First-principles data

At the scalar-relativistic LDA level, a free pair of neutral beryllium and chlorine atoms (lowest potential curve found, separated-atom asymptote set to zero) (remark: not checked against measurements) shows an interaction energy (0.7 Å apart) of 82.22 eV, an interaction energy (0.8 Å apart) of 54.61 eV, an interaction energy (0.9 Å apart) of 35.01 eV, an interaction energy (1 Å apart) of 20.84 eV, an interaction energy (1.1 Å apart) of 11.08 eV and an interaction energy (1.2 Å apart) of 4.632 eV.
According to PW6B95-D3(BJ)//ωB97X-D3(BJ), the reactant complex of the gas-phase insertion MoCl4 + SiF2 → Mo(SiClF2)Cl3 (triplet) (remark: not checked against measurements) has an enthalpy at 298 K relative to the separated reactants of -27.7 kJ/mol.
According to PBE0-D3(BJ)//ωB97X-D3(BJ), the gas-phase dissociative electron attachment e⁻ + Ti(iPr)(OMe)3 → Ti(OMe)3⁻ + iPr (remark: not checked against measurements) has a thermochemical threshold energy at 0 K of 2.09 eV.
At the PBEsol ΔSCF on r2SCAN+rVV10 geometries level, a C atom (bonded to 3 H and O) of intact adsorbed MeOH on bare W(110) (coverage 0.88 per nm²) (remark: its lab check passed, but had no case like this) shows a core-level C 1s binding energy (from the Fermi level, calibrated to one measured line) of 286.44 eV.
At the r2SCAN+rVV10 level, a surface Hf atom (bonded to 6 O, and to N of the adsorbate; 1.5 Å below the adsorbate-free surface's top heavy atom) beside intact adsorbed SiMe3(NHSiMe3) on surface-hydroxylated m-HfO2(-111) (2.3 OH_t and 2.3 OH_br per nm²) (at a coverage of 0.76/nm²) shows a shortest bond length Hf-O of 2.06 Å, a longest bond length Hf-O of 2.20 Å and a bond length Hf-N (to the adsorbate) of 2.46 Å.
At the optB88-vdW//rev-vdW-DF2 level, the (001) face of PtSi in Pnma (outer planes as cut: Pt/Pt/Si/Si at depths of 0.0/0.7/1.3/2.3 Å, axes: 5.7 × 3.6 × 6.0 Å) (remark: not checked against measurements) shows a surface energy (at mid-range chemical potentials) of 1.70 J/m².
At the DFT-PBEsol level, Zr on Ga's site in beta-Ga2O3 in C2/m (octahedral Ga site, charge +1) shows a distance from Zr to O (the 2 nearest O) of 2.02 Å, a stretching force constant between Zr and O (the 2 nearest O) of 11.4 eV/Å², a distance from Zr to O (the 3rd nearest O) of 2.03 Å, a stretching force constant between Zr and O (the 3rd nearest O) of 9.8 eV/Å², a distance from Zr to O (the 4th nearest O) of 2.13 Å and a stretching force constant between Zr and O (the 4th nearest O) of 5.6 eV/Å².
According to DFT-r2SCAN, an O atom (bonded to 1 In, 1 Ga and 1 Zn; 3.50 Å from the defect) at interstitial H (charge -1; as a hydroxyl; nearest metals Zn at 2.5 Å, In at 2.7 Å, Ga at 2.8 Å, In at 2.8 Å and In at 3.0 Å) in a-InGaZnO (In:Ga:Zn = 1:3:2) (remark: such values missed their lab check; a learned potential made the glass; metals trap two of the electrons, and in HSE06 such forms are almost never as stable as charge +1; includes a lasting rearrangement of the glass) has a quadrupole coupling C_Q of ¹⁷O of 4.90 MHz and a field-gradient asymmetry η of 0.60.
According to PBE0-D3(BJ)//ωB97X-D3(BJ), the gas-phase dissociative electron attachment e⁻ + SbEt3 → SbEt2⁻ + C2H5 (remark: not checked against measurements) has a thermochemical threshold energy at 0 K of 1.37 eV.
According to LAK ΔSCF on r2SCAN geometries, a Ga atom (neighbours O at 1.88, 1.90, 1.98 and 2.01 Å; H at 1.67 Å; nearest metal Ga at 2.95 Å; 1.67 Å from the defect) at an O vacancy holding one H (charge -1; as H on metal; the missing O was bonded to 1 In and 3 Ga; nearest metals Ga at 1.5 Å, Ga at 2.1 Å, Ga at 2.1 Å, In at 2.3 Å and In at 3.5 Å) in amorphous indium-gallium oxide (1:5 In:Ga) (remark: not checked against measurements; a learned potential made the glass; metals trap two of the electrons, and in HSE06 such forms are almost never as stable as charge +1; without the cell's charged background, about 0.2 eV higher per unit of positive charge) has a core-level Ga 2p binding-energy shift (relative to its element's mean in the defect-free film) of -0.37 eV.
According to rev-vdW-DF2//r2SCAN+rVV10, MoCl5 adsorbed on a full inhibitor layer of butylphosphonic acid (bound by BuPO3H2 + OH* → PC4H10O3* + H2O; 5.6 per nm²), less one molecule per cell, on Cu2O(100) with 5.6 bridging OH/nm² (model of native copper oxide) (cell footprint 1.43 nm²) (remark: not checked against measurements; its electronic state is in doubt; the adsorbed precursor is ionized, so this holds only at about one per cell; the reference layer relaxed to a lower form) has a molecular adsorption energy (negative if bound) of -0.94 eV.
At the DFT-r2SCAN level, an In atom (bonded to 5 O; to 6 O without the defect; 2.52 Å from the defect) at an O vacancy holding one H (charge +1; as H on metal; the missing O was bonded to 1 In, 1 Ga and 1 Zn; nearest metals Ga at 2.0 Å, Zn at 2.0 Å, In at 2.5 Å, Zn at 3.2 Å and In at 3.4 Å) in non-crystalline InGaZnO4 (remark: such values missed their lab check, which had only other elements; a learned potential made the glass) shows a quadrupole coupling C_Q of ¹¹⁵In of -155 MHz and a field-gradient asymmetry η of 0.43.
At the transition-state theory on optB88-vdW//r2SCAN+rVV10 level, the reaction HfCp(NMe2)3 → Hf(C5H5)(NMe2)2* + NMe2* (HfCp(NMe2)3 = (cyclopentadienyl)tris(dimethylamido)hafnium) at a full inhibitor layer of methanesulfonic acid (bound by MeSO3H → CH3SO3* + ½ H2; 5.7 per nm²), less one molecule per cell, on bare Ru(0001) slab (surface cell area 1.57 nm², p = 10 Pa) (remark: not checked against measurements; a structure isn't fully relaxed; from a constrained structure, not a true saddle; the final products' energy is unknown; the inhibitors move aside, over an unknown barrier; with estimated vibrations) shows a log10 of the net rate per site in s⁻¹, ignoring competing reactions (150 °C) of -39.4, a log10 of the net rate per site in s⁻¹, ignoring competing reactions (250 °C) of -33.2 and a log10 of the net rate per site in s⁻¹, ignoring competing reactions (350 °C) of -29.0.
At the binary-encounter-Bethe (BEB) theory on Hartree-Fock orbitals with an ωB97M-V threshold level, gaseous CdS (name: cadmium monosulfide) (remark: not checked against measurements) shows a total electron-impact ionization cross section at 70 eV of 9.79 Å², a total electron-impact ionization cross section at 100 eV of 9.09 Å², a total electron-impact ionization cross section at 200 eV of 6.94 Å², a total electron-impact ionization cross section at 500 eV of 4.05 Å² and a total electron-impact ionization cross section at 1000 eV of 2.47 Å².
At the r2SCAN-D4//ωB97X-D3(BJ) level, the gas-phase dissociative electron attachment e⁻ + SiHI2 → SiI2 + H⁻ (remark: not checked against measurements) shows a thermochemical threshold energy at 0 K of 1.60 eV.
At the RPBE level, off-center substitutional Pt at the Zr site in ZrSi2 in Cmcm (remark: not checked against measurements) shows a formation energy relative to that of Pt's most stable site (extreme Zr-rich limit, where a native defect costs no energy) of 3.81 eV, a formation energy relative to that of Pt's most stable site (extreme Si-rich limit, where a native defect costs no energy) of 0.00 eV and a formation energy relative to that of Pt's most stable site (chemical potentials midway between their two extremes) of 1.59 eV.
At the ωB97M-V/C-PCM//B3LYP-D4 level, the reaction of HF with Ti(OH)3–OTi(OH)3 (model compound for TiO2) that cleaves the Ti–O linkage in aqueous solution (extra explicit waters: 3, etchant: 1 M, path: new group binds to the metal first) (remark: this method missed its lab check; the metal has fewer neighbors than in many solids, so may react far more easily than its film; the metal may hold too few waters; ωB97M-V's barriers on metals are below measured ones; forms with a further bridge, which can be much lower, were left out) shows a Gibbs energy barrier at 25 °C (largest rise from the reactants or any minimum reached first) of 59.4 kJ/mol and a log10 of the Eyring rate per bond in s⁻¹ (25 °C, 1 mol/L of etchant) of 2.4.
At the r2SCAN ΔSCF on r2SCAN+rVV10 geometries level, a surface Si atom (bonded to H and 3 Si; level with the surface's top heavy atom; one of 9 alike) of Si(111):H with a single H on every topmost Si atom shows a core-level Si 2p3/2 binding energy (from the vacuum level, calibrated to one measured line) of 104.18 eV, a core-level Si 2p3/2 binding-energy shift (relative to the substrate's own line) of 0.19 eV, an initial-state part of the Si 2p3/2 shift (relative to the substrate's own line) of -0.08 eV and a final-state (screening) part of the Si 2p3/2 shift (relative to the substrate's own line) of 0.27 eV.
At the rev-vdW-DF2 level, the reaction MoOBr4* → MoOBr3* + Br* on Si-terminated Mo3Si(110) shows a Mo-Br distance in the transition state (breaking bond) of 3.43 Å, a magnitude of the transition state's imaginary frequency (rigid slab) of 42 cm-1, a net Bader charge on the adsorbate in the transition state of -2.09 e and a zero-point correction to the forward barrier of 0.00 eV.
According to HSE06-D3(BJ) on r2SCAN+rVV10 geometries, one Ne atom on free-standing monolayer 1H-WS2 with one S vacancy in the upper face (remark: r2SCAN+rVV10 missed its lab check on the few such cases measured; partly strain, at r2SCAN+rVV10's lattice constant) has an energy relative to the free gas (at the transition state for passing through) of 9.50 eV and a barrier to pass through the sheet from its physisorption well on the upper side of 9.55 eV.
At the B2GP-PLYP-D3(BJ)//ωB97X-D3(BJ) level, electron-impact dissociative attachment of RuO4 gas forming RuO3 and O⁻ (remark: not checked against measurements) shows a thermochemical threshold energy at 0 K of 3.07 eV.
At the DFT-r2SCAN level, a Zn atom (bonded to 4 O; 2.95 Å from the defect) at interstitial H (charge -1; as H on metal; nearest metals Ga at 1.6 Å, Zn at 2.0 Å, Zn at 2.8 Å, Zn at 2.9 Å and Zn at 3.1 Å) in amorphous Ga-Zn oxide (Ga:Zn = 1:5) (remark: not checked against measurements; a learned potential made the glass; usually not the lowest form at this charge; includes a lasting rearrangement of the glass; without the cell's charged background, about 0.2 eV higher per unit of positive charge; with the core hole its sign may differ) shows an initial-state Zn 1s binding-energy shift (relative to its element's mean in the defect-free film) of -0.28 eV and an initial-state Zn 1s binding-energy shift (relative to the same atom without the defect) of -0.19 eV.
At the ωB97M-V//PBE0-D3(BJ) level, gaseous [CoBr2]2 (remark: spin-contaminated; a ground state's spin is unsure) shows an energy of the septet relative to the singlet of 2.2 kJ/mol.
According to r2SCAN + T-matrix and Boltzmann transport, a Ga atom occupying a Zr lattice site (GaZr) in m-ZrO2 (q = -1, defect density 1×10²⁰ cm⁻³, without phonon-carrier scattering) (remark: this method missed its lab check on dopants that give free carriers; the defect's scattering is probably a little low; the host's anharmonic force constants fit less well than usual) has a mean phonon-defect scattering rate from the force-constant change alone (1.5 THz) of 2.0 ns⁻¹, a mean phonon-defect scattering rate from the force-constant change alone (2 THz) of 8.4 ns⁻¹, a mean phonon-defect scattering rate from the force-constant change alone (3 THz) of 91 ns⁻¹, a mean phonon-defect scattering rate from the force-constant change alone (4 THz) of 97 ns⁻¹, a mean phonon-defect scattering rate from the force-constant change alone (6 THz) of 84 ns⁻¹ and a mean phonon-defect scattering rate from the force-constant change alone (8 THz) of 120 ns⁻¹.